gaseous RhF6 (name: rhodium hexafluoride) was studied in r2SCAN-D4//ωB97X-D3(BJ) (remark: the doublet is spin-contaminated, so the true gap may differ much), where its electronic energy of the doublet relative to the quartet equals 0.45 eV.
Within ωB97M-V//ωB97X-D3(BJ), gaseous Ta(OMe)⁻ (quartet, anion of: methoxotantalum) (remark: the doublet is spin-contaminated, so the true gap may differ much) is found to have an electronic energy of the doublet relative to the quartet of 0.44 eV.